Simulation summary

We ran HSE06 on Tl3In5S4 [P3m1, No. 156] and found that its mean atomic volume is 28.5 Å^3/atom.